## (001)-oriented rock-salt lead telluride surface [Fm-3m], film thickness 9.6 Å
r2SCAN results
valence band maximum below the vacuum level: 4.60 eV
observed: PbTe (Fm-3m): ionisation energy = 5 eV (photoemission threshold)

## Ge1 Mg1 O2 [P2<sub>1</sub>/m]
SevenNet-l3i5 (machine-learned potential) results
remark: doubtful: it relaxed to a cell whose proportions differ from the given one's by over 8%
V/N: 14.3 Å³/atom